First-principles data

When gaseous PdF4⁻ (doublet, anion of: palladium tetrafluoride) is calculated with ωB97X-D3(BJ), the shortest Pd-F distance (center to ligand) is 1.867 Å, the longest Pd-F distance (center to ligand) is 1.929 Å, the smallest F-Pd-F angle is 90 degrees and the largest F-Pd-F angle is 180 degrees.